DFT results

- amorphous gallium zinc oxide with an atomic Ga:Zn ratio of 1:1, Zn atom (bonded to 4 O; 3.06 Å from the defect) at interstitial H (charge -1; as a hydroxyl; nearest metals Zn at 2.4 Å, Ga at 2.5 Å, Ga at 2.6 Å, Zn at 2.6 Å and Ga at 2.9 Å): HSE06 on r²SCAN geometries (remark: such values missed their lab check; a learned potential made the glass; metals trap two of the electrons) zinc-67 quadrupolar coupling C_Q 16.9 MHz
- amorphous indium zinc oxide with an atomic In:Zn ratio of 1:5, Zn atom (with a share of the trapped electrons; neighbours O at 1.95, 1.95 and 2.25 Å; nearest metal Zn at 2.35 Å; 2.14 Å from the defect) at an O vacancy holding one H (charge -1; as H on metal; the missing O was bonded to 1 In and 3 Zn; nearest metals Zn at 1.9 Å, Zn at 2.0 Å, Zn at 2.1 Å, In at 2.6 Å and Zn at 3.1 Å): LAK on r²SCAN geometries (remark: such values missed their lab check; a learned potential made the glass; metals trap two of the electrons, and in HSE06 such forms are almost never as stable as charge +1) zinc-67 quadrupolar coupling C_Q 32.6 MHz, quadrupolar asymmetry 0.83
- amorphous Ga-Zn oxide (Ga:Zn = 5:1), Zn atom (bonded to 5 O at 2.02 to 2.16 Å), defect-free, quenched sample 8: r²SCAN with semicore states (remark: such values missed their lab check; a learned potential made the glass) zinc-67 quadrupolar coupling C_Q 12.2 MHz
- a-In–Ga–Zn–O with cation ratio In:Ga:Zn = 1:4:1, Zn atom (bonded to 4 O; 3.69 Å from the defect) at interstitial H (charge -1; as H on metal; nearest metals Ga at 1.6 Å, Ga at 2.1 Å, In at 3.1 Å, Ga at 3.3 Å and Ga at 3.4 Å): HSE06 on r²SCAN geometries (remark: such values missed their lab check; a learned potential made the glass; usually not the lowest form at this charge; includes a lasting rearrangement of the glass) zinc-67 quadrupolar coupling C_Q -11.7 MHz
- a-In–Ga–Zn–O with cation ratio In:Ga:Zn = 2:1:2, Zn atom (with a share of the trapped electrons; neighbours O at 1.95, 2.01 and 2.07 Å; nearest metal Ga at 2.41 Å; 1.89 Å from the defect) at an O vacancy holding one H (charge -1; as H on metal; the missing O was bonded to 1 In, 1 Ga and 1 Zn; nearest metals Ga at 1.8 Å, Zn at 1.9 Å, Zn at 2.5 Å, In at 2.7 Å and Ga at 3.6 Å): r2SCAN (remark: such values missed their lab check; a learned potential made the glass; it may ionize in a larger cell; metals trap two of the electrons, and in HSE06 such forms are almost never as stable as charge +1) zinc-67 quadrupolar coupling C_Q -19.0 MHz, quadrupolar asymmetry 0.52
- a-In–Ga–Zn–O with cation ratio In:Ga:Zn = 3:1:1, Zn atom (neighbours O at 1.89, 1.95, 2.02 and 2.06 Å; nearest metal In at 3.03 Å; 2.35 Å from the defect) at interstitial H (charge +1; as a hydroxyl; nearest metals Zn at 2.4 Å, Zn at 2.4 Å, In at 2.7 Å, In at 2.9 Å and Ga at 3.0 Å): r2SCAN (remark: such values missed their lab check; a learned potential made the glass) zinc-67 quadrupolar coupling C_Q 31.3 MHz, quadrupolar asymmetry 0.09
- amorphous Ga-Zn oxide (Ga:Zn = 1:5), Zn atom (bonded to 4 O at 1.88 to 2.10 Å), defect-free, quenched sample 7: r²SCAN with semicore states (remark: such values missed their lab check; a learned potential made the glass) zinc-67 quadrupolar coupling C_Q -25.0 MHz
- amorphous indium zinc oxide with an atomic In:Zn ratio of 1:1, Zn atom (bonded to 5 O; to 4 O without the defect; 3.13 Å from the defect) at an O vacancy (charge 0; the missing O was bonded to 2 In and 2 Zn; nearest metals In at 1.4 Å, Zn at 1.7 Å, In at 2.6 Å, Zn at 2.7 Å and Zn at 3.0 Å): r2SCAN (remark: such values missed their lab check; a learned potential made the glass; it may ionize in a larger cell) zinc-67 quadrupolar coupling C_Q -21.0 MHz, quadrupolar asymmetry 0.10